Q: What does HSE06 on r2SCAN geometries give for an O atom (bonded to 1 In, 1 Ga and 2 Zn; 3.99 Å from the defect) at an O vacancy holding one H (charge -1; as H on metal; the missing O was bonded to 2 In and 1 Zn; nearest metals In at 2.0 Å, In at 2.1 Å, Zn at 2.4 Å, Ga at 2.8 Å and Ga at 2.9 Å) in amorphous InGaZnO4 (remark: such values missed their lab check; a learned potential made the glass; metals trap two of the electrons, and in HSE06 such forms are almost never as stable as charge +1)?
A: The ¹⁷O C_Q is -1.21 MHz.